formula	method	Al-C distance in the transition state (breaking bond) [Å]	C-Rh distance in the transition state (forming bond) [Å]	magnitude of the transition state's imaginary frequency (rigid slab) [cm-1]	net Bader charge on the adsorbate in the transition state [e]	zero-point correction to the forward barrier [eV]
bimolecular surface step Rh(PF₃)₂(ad) + Al(CH₃CH(CH₂)CH₃)3Cl(ad) → Rh(CH₃CH(CH₂)CH₃)(PF₃)₂(ad) + Al(CH₃CH(CH₂)CH₃)2Cl(ad) on the Al/Rh-terminated (110) facet of RhAl	rev-vdW-DF2	2.47	2.47	205	-1.25	0.04